DFT results

| Compound | System | Functional | Remark | Result |
|---|---|---|---|---|
| the reaction N2H4* → 2 NH2* on Ru(0001) precovered with 5.9 CH3 per nm² | 1.02 nm² cell | rev-vdW-DF2 | this method missed its lab check on clean surfaces' barriers | activation barrier from the adsorbed reactant 0.28 eV; reverse activation barrier from the separately adsorbed products 1.89 eV; energy of the transition state less that on the clean surface, both relative to the gas 0.44 eV |
| reaction SiHCl3* → SiHCl2* + Cl* on Ni-terminated δ-Ni2Si(100) (axes b < a < c) precovered with 5.7 Cl per nm² | 1.05 nm² of surface per periodic cell | r²SCAN+rVV10//rev-vdW-DF2 | the same calculation in rev-vdW-DF2 missed its lab check on clean surfaces' barriers; the barrier may be too high, as the path starts above the reactants' lowest state | activation barrier from the adsorbed reactant 0.90 eV; energy of the transition state relative to the gas-phase reactant -0.28 eV; energy of the transition state less that on the clean surface, both relative to the gas 1.25 eV |
| reaction Rh(C2H4)2(acac)* → Rh(CH3C(O)CHC(CH2)O)(C2H4)2* + H* on Rh(111) precovered with 10.2 O per nm² | 1.57 nm² cell, acac: acetylacetonate | optB88-vdW//rev-vdW-DF2 | the same calculation in rev-vdW-DF2 missed its lab check on clean surfaces' barriers; includes a transfer of charge that depends on the cell, and is probably overstated | activation barrier from the adsorbed reactant 1.35 eV |
| dissociation of adsorbed SiH2OC(CH3)(CHC(CH3)(O)) into adsorbed SiHOC(CH3)(CHC(CH3)(O)) and an adsorbed H atom on the (100) surface of Ir | - | optB88-vdW//rev-vdW-DF2 | the same calculation in rev-vdW-DF2 missed its lab check; the saddle is mainly another motion than the bond's breaking | activation barrier from the adsorbed reactant 0.25 eV |
| reaction Al(CH3)2(Cp)* → Al(CH3)(Cp)* + CH3* on Al-terminated RuAl(100) | - | rev-vdW-DF2 | this method missed its lab check; an adsorbate's ring lies on the surface, and has nearly left its metal | activation barrier from the adsorbed reactant 0.76 eV |
| the reaction (CH3)2NNH2* → N(CH3)2* + NH2* on Mo(110) precovered with 1.7 PhEt per nm² | 1.75 nm² cell, PhEt: ethylbenzene | RPBE//rev-vdW-DF2 | the search may have missed a lower arrangement of the layer; the reactant is unbound in this method, so this means little | activation barrier from the adsorbed reactant 0.48 eV |
| reaction HfHCpN* → HfCpN* + H* on Hf/N-terminated HfN(100) | - | r²SCAN+rVV10//rev-vdW-DF2 | the same calculation in rev-vdW-DF2 missed its lab check | activation barrier from the adsorbed reactant 1.24 eV |
| surface reaction Ta(CH3)2Cl2* → Ta(CH3)Cl2* + CH3* on the N termination of ε-phase TaN(10-11) | - | RPBE//rev-vdW-DF2 | an earlier saddle may be higher | activation barrier from the adsorbed reactant 0.17 eV |
| reaction AlH(N(CH3)3)* → Al(N(CH3)3)* + H* on Al/Cu-terminated θ-CuAl2(101) | - | r²SCAN+rVV10//rev-vdW-DF2 | the same calculation in rev-vdW-DF2 missed its lab check | activation barrier from the adsorbed reactant 0.22 eV |
| cleavage of Si2Cl6* to 2 SiCl3* on Si-terminated tetragonal MoSi2(112) at 9.7 nm⁻² O precoverage | 1.24 nm² of surface per periodic cell | rev-vdW-DF2 | this method missed its lab check on clean surfaces' barriers; the surface itself rearranges; the layer rearranges into a lower form than its reference; counts from the reactant's rearranged layer; the top may be too high, as its layer is in a higher form than the reactant's; the search may have missed a lower arrangement of the layer; may include a further rebuilding of the surface; a lower path may have been missed; only an estimate, as no saddle converged | activation barrier from the adsorbed reactant 2.05 eV |
| surface step Al(C2H5)2(CH3O)* → Al(C2H5)2* + CH3O* on Al-terminated ZrAl3(110) with the D0₂₃ structure | - | rev-vdW-DF2 | this method missed its lab check; a reactant or product has no intact minimum | activation barrier from the adsorbed reactant 0.51 eV; energy of the transition state relative to the gas-phase reactant -1.57 eV |
| the reaction CH3CHCC* → CH3CCC* + H* on Co/Si-terminated CoSi2(110) | - | optB88-vdW//rev-vdW-DF2 | the same calculation in rev-vdW-DF2 missed its lab check | activation barrier from the adsorbed reactant 0.81 eV |
| reaction iPr-dad* → CH3CH(CH3)NCHCH* + CH3CH(CH3)N* on Ni/Si-terminated NiSi(010) (axes b < a < c) | iPr-dad: 1,4-diisopropyl-1,4-diazabutadiene | rev-vdW-DF2 | this method missed its lab check | activation barrier from the adsorbed reactant 0.64 eV; energy of the transition state relative to the gas-phase reactant -2.63 eV |
| elementary step SiH3N(CH3)2(ads) → N(CH3)2(ads) + SiH3(ads) on MnP-structured RhSi(011) (cell axes b < a < c) terminated by Si, at Si precoverage of 12.6 nm⁻² | 1.58 nm² of surface per periodic cell | RPBE//rev-vdW-DF2 | the surface itself rearranges; the search may have missed a lower arrangement of the layer; DFT didn't follow the whole path; the reactant is unbound in this method, so this means little | activation barrier from the adsorbed reactant 0.45 eV |
| SiH2I2* → SiHI2* + H* on Co-precovered Co/Si-terminated CoSi(100) (20.5 Co/nm²) | 1.17 nm² of surface per periodic cell | r²SCAN+rVV10//rev-vdW-DF2 | the same calculation in rev-vdW-DF2 missed its lab check on clean surfaces' barriers; the energy of spin polarization is rev-vdW-DF2's; an adsorbed state may be short-lived; it may split as it lands; the saddle is mainly another motion than the bond's breaking; the slab's lower magnetic state isn't used; further bonds break past the saddle | activation barrier from the adsorbed reactant 0.09 eV |
| the reaction TiCl* → Ti* + Cl* on Si/Ti-terminated Ti5Si3(0001) | - | r²SCAN+rVV10//rev-vdW-DF2 | the same calculation in rev-vdW-DF2 missed its lab check; run without spin, with rev-vdW-DF2's change with spin added | activation barrier from the adsorbed reactant 0.51 eV |
| dissociation of adsorbed Co(CO)3(NO) into adsorbed Co(CO)3 and NO on the Al/Co-terminated CoAl(110) surface bearing 4.4 CO per nm² | 0.91 nm² of surface per periodic cell | r²SCAN+rVV10//rev-vdW-DF2 | the same calculation in rev-vdW-DF2 missed its lab check on clean surfaces' barriers; the saddle has no imaginary mode on a rigid slab; the slab's lower magnetic state isn't used | activation barrier from the adsorbed reactant 0.32 eV; energy of the transition state relative to the gas-phase reactant -2.85 eV |
| Al(CH3)Cl2* → AlCl2* + CH3* on Al-terminated NiAl(100) | - | r²SCAN+rVV10//rev-vdW-DF2 | the same calculation in rev-vdW-DF2 missed its lab check | activation barrier from the adsorbed reactant 0.64 eV; energy of the transition state relative to the gas-phase reactant -2.11 eV |
| dissociation of SiHCl3* into SiCl3* and H* on the Si-terminated TaSi2(10-12) surface precovered with 11.8 Si atoms/nm² | 1.53 nm² of surface per periodic cell | rev-vdW-DF2 | this method missed its lab check on clean surfaces' barriers | activation barrier from the adsorbed reactant 0.70 eV; energy of the transition state relative to the gas-phase reactant 0.21 eV |
| reaction NiCp2* → Ni(cyclo[CCHCHCHCH])(Cp)* + H* on Al-terminated Ni2Al3(10-11) | - | optB88-vdW//rev-vdW-DF2 | the same calculation in rev-vdW-DF2 missed its lab check | activation barrier from the adsorbed reactant 1.33 eV; energy of the transition state relative to the gas-phase reactant -0.63 eV |
| the reaction Ti(N(CH3)2)3Cp(NH)* → Ti(HN(CH3)2)(N(CH3)2)2CpN* on N/Ti-terminated TiN(100) | - | r²SCAN+rVV10//rev-vdW-DF2 | the same calculation in rev-vdW-DF2 missed its lab check; only an estimate, as no saddle converged; further bonds break past the saddle | activation barrier from the adsorbed reactant 1.15 eV |
| reaction Si2Cl6* → 2 SiCl3* on Si-terminated PtSi(011) (axes b < a < c) precovered with 3.8 CH3 per nm² | 1.58 nm² of surface per periodic cell | RPBE//rev-vdW-DF2 | the path may rise further; only an estimate, as no saddle converged; further bonds break past the saddle; the reactant is unbound in this method, so this means little | activation barrier from the adsorbed reactant 1.16 eV |
| elementary step Al(CH3)2I* → Al(CH3)2* + I* on the Al/Cu-terminated η2-CuAl(001) surface, with cell axes ordered b < c < a | - | rev-vdW-DF2 | this method missed its lab check | activation barrier from the adsorbed reactant 0.39 eV; energy of the transition state relative to the gas-phase reactant -1.35 eV |
| MoCl4* → MoCl3* + Cl* on H-precovered, Si-terminated Mo3Si(110) (14.8 H/nm²) | 1.35 nm² of surface per periodic cell | optB88-vdW//rev-vdW-DF2 | the same calculation in rev-vdW-DF2 missed its lab check on clean surfaces' barriers; an adsorbed state may be short-lived; the saddle has no imaginary mode on a rigid slab; the layer rearranges into a higher form than its reference, and a lower one may exist | activation barrier from the adsorbed reactant 0.58 eV |
| reaction SiH2SiH2* → 2 SiH2* on Si-terminated ZrSi2(021) (axes c < a < b) | - | optB88-vdW//rev-vdW-DF2 | the same calculation in rev-vdW-DF2 missed its lab check; a much lower path may exist | activation barrier from the adsorbed reactant 1.61 eV |
| reaction AlH3(N(CH3)3)* → AlH2(N(CH3)3)* + H* on Al-terminated Al3Ti(110) precovered with 15.0 F per nm² | 1.4 nm² of surface per periodic cell | RPBE//rev-vdW-DF2 | the surface itself rearranges; the layer rearranges into a lower form than its reference; an adsorbed state may be short-lived; it may split as it lands; the layer has a lower arrangement that the search missed; the barrier may be far too high, as the path may not begin at the reactant's lowest pose; counts from the reactant's rearranged layer; the top may be too high, as its layer is in a higher form than the reactant's; may include a further rebuilding of the surface | activation barrier from the adsorbed reactant 1.52 eV |
| PFO(ads) → PF(ads) + O(ads) on the Pt(111) surface | - | RPBE//rev-vdW-DF2 | - | activation barrier from the adsorbed reactant 2.07 eV |
| Ni(CH2CHCH2)2_ad → Ni(CH2CHCH2)_ad + CH2CHCH2_ad on I-precovered NiSi2(111) (Si-term., 5.2 I_ad/nm²) | 1.15 nm² of surface per periodic cell | rev-vdW-DF2 | this method missed its lab check on clean surfaces' barriers | activation barrier from the adsorbed reactant 0.22 eV; energy of the transition state relative to the gas-phase reactant -1.58 eV; energy of the transition state less that on the clean surface, both relative to the gas 1.15 eV |
| reaction Ti(CH3)2Cp2* → Ti(CH2)(CH3)Cp2* + H* on Si-terminated C54-TiSi2(111) precovered with 2.8 (Cp) per nm² | 1.82 nm² of surface per periodic cell | rev-vdW-DF2 | this method missed its lab check on clean surfaces' barriers; the layer rearranges into a higher form than its reference, and a lower one may exist | activation barrier from the adsorbed reactant 1.04 eV; energy of the transition state less that on the clean surface, both relative to the gas 0.49 eV |